First-principles data

## TaCoSi (Pnma), r2SCAN structure, axes b < a < c
r2SCAN results
ρ₀λ product along a (constant mean free path approximation): 75.7 ×10⁻¹⁶ Ω m²
b-axis ρ₀λ figure of merit in the constant-mean-free-path approximation: 40.8 ×10⁻¹⁶ Ω m²
resistivity–mean free path product for transport along c, constant-λ approximation: 57.7 ×10⁻¹⁶ Ω m²
resistivity × mean free path (constant MFP, based on direction-averaged conductivity): 54.5 ×10⁻¹⁶ Ω m²

## the Σ3 (111)[1-10] symmetric tilt grain boundary in fcc Cu, pulled along its normal at 0 K with the lateral lattice held, 12-site bicrystal 2.5 Å across at its narrowest with boundaries 12 Å apart, 450 eV cutoff, strain counted from the clean bicrystal's length, tension positive
PBEsol results
remark: not fully relaxed
normal component of stress at 20.25% extension: 14.9 GPa
normal component of stress at 21% extension: 17.5 GPa

## EtSH adsorbed on bare hexagonal La2O3(0001), coverage 0.83 per nm², reacted: split into C2H5S (on La) and H (on O), 1 S-H bond opened
rev-vdW-DF2//r²SCAN+rVV10 results
remark: not checked against measurements; other products may be lower
adsorption energy with surface reaction, referenced to the gas-phase molecule (exothermic negative): -1.08 eV

## a-In-Zn-O (cation ratio In:Zn = 1:5), O atom (bonded to 1 In and 3 Zn; 2.88 Å from the defect) at interstitial H (charge +1; as a hydroxyl; nearest metals Zn at 2.5 Å, Zn at 2.5 Å, Zn at 2.5 Å, Zn at 2.6 Å and Zn at 2.7 Å)
r2SCAN results
remark: such values missed their lab check; a learned potential made the glass
¹⁷O quadrupole coupling C_Q (eQV_zz/h): 5.91 MHz
η_Q: 0.42